Calculated properties

We ran DFT-r2SCAN on the (10-10) surface of Mg6ZnIn2 [P-62m] (21.0 Å film) and found that its WF is 3.91 eV. When a Ga atom occupying a W lattice site (GaW) in Ba₃W₂O₉ [R3̄c] (1 out of 4) is calculated with DFT-r2SCAN, the substitution energy is 8.58 eV. When the (100) CuGaAl surface [P4/nmm] (thickness t = 10.2 Å) is calculated with DFT-HSE06, the computed E_g is 0.00 eV. When a neutral Pd monovacancy (VPd) in Pd₃AuP₈ [R3̄] (24 atoms per supercell, pure elements as reference) is calculated with r2SCAN+D3(BJ), the formation energy is 4.39 eV. We ran r2SCAN+D3(BJ) on In₃GaTe₃Se [Pm] and found that its Se–neighbour distance averaged over the 3 closest atoms is 2.619 Å and its Te–neighbour distance averaged over the 3 closest atoms is 2.803 Å. We ran PET-OMat-S (machine-learned potential) on Nb16CuPt [Cmmm] and found that its K_0 is 174 GPa. We ran TM on K₂TeI₄ [I4/mmm] and found that its formation energy is -1.09 eV atom⁻¹. We ran HISS on the (100) ZrCd surface [P4/nmm] (thickness t = 9.2 Å) and found that its WF is 3.40 eV. When a Hf atom occupying a Zr lattice site (HfZr) in ZrCu₂Sn [P6₃/mmc] (1 out of 8) is calculated with DFT-r2SCAN, the N(E) within ~0.4 eV of E_F is 0.261 states/eV per atom. We ran HSE12 on Mg₂Ga [P6₃/mmc] and found that its N(E) within ~0.2 eV of E_F is 0.321 states/eV per atom. When BaAg₂GeSe₂S₂ [Fmm2] is calculated with DFT-r2SCAN, the hole effective mass (harmonic mean over directions) is 0.496 mₑ. When Cu substituting for Ni in NiC2O4 [P21/c] (1 in 4) is calculated with DFT-r2SCAN (remark: not the ground state; doubtful), the lattice parameter a is 5.261 Å, the lattice parameter b is 5.053 Å, the c-axis lattice parameter is 6.050 Å, the average nearest-neighbor distance at the 6-coordinate dopant site is 2.123 Å and the relative change in volume per atom is 2.469 %. When a Mn atom occupying a Si lattice site (MnSi) in FeSi₂ [P4/mmm] (1 out of 16) is calculated with DFT-r2SCAN, the N(E) within ~0.4 eV of E_F is 0.277 states/eV per atom, the DOS spin polarization near E_F is 22.64 %, the net spin magnetisation per cell is 4.381 Bohr magnetons and the maximum local spin moment is 3.575 Bohr magnetons. We ran SOGGA on the (110) MgZr₂Ti surface [P4/mmm] (thickness t = 8.5 Å) and found that its N(E) within ~0.2 eV of E_F is 1.355 states/eV per atom. We ran DFT-r2SCAN on Ba₂Mg₂SiGe [Pmc2₁] and found that its crystallographic density D_x is 4.180 g/cm3, its nearest-neighbor distance averaged over all atoms is 3.023 Å, its lattice parameter a is 4.788 Å, its Si–neighbour distance averaged over the 4 closest atoms is 2.900 Å and its Ge–neighbour distance averaged over the 4 closest atoms is 2.921 Å. When Mg3Pd2AuGa3 [P-62m] is calculated with OFR2 (remark: doubtful), the N(E) within ~0.4 eV of E_F is 0.308 states/eV per atom.